DFT results

ZrCuSi2 (1 0 0) in No. 129, 7.4 Å film by DFT (PBEsol) -> mean nearest-neighbor separation 2.445 Å, film thickness t from the outermost nuclear positions 5.699 Å, smallest interatomic separation 2.253 Å
Hf4TiC5 in No. 166 by DFT (PBEsol) -> D(E) averaged from about 0.4 eV below to about 0.4 eV above E_F 0.156 states/eV per atom